Simulation summary

1. (001) La2Se3 surface in I-42d, slab: large: the study of adsorption in HSE06 (starting from r²SCAN+rVV10's structures) adsorption energy E_ads of CO calculated with the HSE06 hybrid functional -0.34 eV
2. (001) Ni6Pd5Ge6 surface in Cmm2: the study of adsorption in HSE06 (starting from r²SCAN's structures) (remark: on one of two sides that nearly tie) adsorption energy E_ads of CO calculated with the HSE06 hybrid functional -0.85 eV
3. (100) BeZn2P6 surface in Pna21: the study of adsorption in HSE06 (starting from r²SCAN's structures) adsorption energy E_ads of CO calculated with the HSE06 hybrid functional -0.79 eV
4. W10Se19 in Imm2, (010) surface, slab: large: the study of adsorption in HSE06 (starting from r²SCAN+rVV10's structures) adsorption energy E_ads of CO calculated with the HSE06 hybrid functional -0.59 eV
5. (100) BeZnSi2As4 surface in I-4, slab: large: the study of adsorption in HSE06 (starting from r²SCAN's structures) adsorption energy E_ads of CO calculated with the HSE06 hybrid functional -0.60 eV
6. Cu2O in Pn-3m, (111) surface: the study of adsorption in HSE06 (starting from r²SCAN's structures) adsorption energy E_ads of CO calculated with the HSE06 hybrid functional -1.28 eV, adsorption energy E_ads of H2O calculated with the HSE06 hybrid functional -0.91 eV, adsorption energy of CO relative to that of H2O at the HSE06 level -0.37 eV
7. (100) chalcopyrite ZnSnP2 surface, slab: large: the study of adsorption in HSE06 (starting from r²SCAN's structures) adsorption energy E_ads of CO calculated with the HSE06 hybrid functional -0.32 eV
8. BiCuMg2W4O16 in P2/c, (010) surface, slab: large: the study of adsorption in HSE06 (starting from r²SCAN's structures) adsorption energy E_ads of CO calculated with the HSE06 hybrid functional -0.44 eV
9. CuBS2 in I-42d, (110) surface, slab: large: the study of adsorption in HSE06 (starting from r²SCAN's structures) adsorption energy E_ads of CO calculated with the HSE06 hybrid functional -0.51 eV
10. (001) K8Sc9Zr18O18N18 surface in Cm: the study of adsorption in HSE06 (starting from r²SCAN's structures) adsorption energy E_ads of CO calculated with the HSE06 hybrid functional -0.21 eV
11. (10-11) LiSrP surface in P63/mmc, slab: large: the study of adsorption in HSE06 (starting from r²SCAN's structures) adsorption energy E_ads of CO calculated with the HSE06 hybrid functional -0.48 eV
12. BiCuCl4 in I41/a, (101) surface, slab: large: the study of adsorption in HSE06 (starting from r²SCAN's structures) adsorption energy E_ads of CO calculated with the HSE06 hybrid functional -0.62 eV
13. (100) Pd2GaAlGe4Ir4Te6 surface in P21, slab: large: the study of adsorption in HSE06 (starting from r²SCAN+rVV10's structures) adsorption energy E_ads of CO calculated with the HSE06 hybrid functional -0.42 eV
14. (0001) Y7Sb3Se6 surface in P-31m, slab: large: the study of adsorption in HSE06 (starting from r²SCAN+rVV10's structures) adsorption energy E_ads of CO calculated with the HSE06 hybrid functional -0.50 eV
15. (100) AgBiP2S6 surface in P21, slab: large: the study of adsorption in HSE06 (starting from r²SCAN+rVV10's structures) adsorption energy E_ads of CO calculated with the HSE06 hybrid functional -0.19 eV
16. (0001) Ca2BeZn3P4 surface in P-3m1: the study of adsorption in HSE06 (starting from r²SCAN's structures) adsorption energy E_ads of CO calculated with the HSE06 hybrid functional -0.61 eV